C4NbSiTi2 in P3m1, No. 156
functional: WC
formation energy: -0.09 eV per atom

AlPt3Zn2 in Cmmm, No. 65
functional: SOGGA
formation energy: -0.69 eV per atom

LaOSe in I4/mmm, No. 139
functional: r²SCAN
lowest optical phonon at the zone centre (negative if imaginary): 62.44 cm⁻¹
mean lattice thermal conductivity at 300 K: 8.358 W/(m K)
lattice thermal conductivity across the c axis at 300 K: 10.62 W/(m K)
lattice thermal conductivity along the c axis at 300 K: 3.842 W/(m K)
mean lattice thermal conductivity at 300 K with a single isotope of each element: 8.530 W/(m K)

Cu3PSSe3 in Cm
functional: PET-OMat-S (machine-learned potential)
remark: without LO-TO splitting
highest zone-center phonon: 380 cm⁻¹

BaGeZn in P63/mmc, No. 194, using the CaZnGe cell parameters
functional: r²SCAN
lowest optical phonon at the zone centre (negative if imaginary): 45.46 cm⁻¹

BiCd4P2Rb in R-3m, No. 166
functional: r²SCAN
lowest optical phonon at the zone centre (negative if imaginary): 26.09 cm⁻¹

trigonal BaSi2 in P-3m1, No. 164
functional: PBEsol
density of states within about 0.4 eV of the Fermi level: 0.357 states/eV per atom
shear modulus (Hill average): 42.20 GPa
Young's modulus (Hill average): 101.7 GPa
elastic constant C11: 125.1 GPa
elastic constant C12: 35.61 GPa
elastic constant C13: 31.56 GPa

GeHg2O4 in Fddd, No. 70
functional: HISS
computed smallest direct gap: 3.380 eV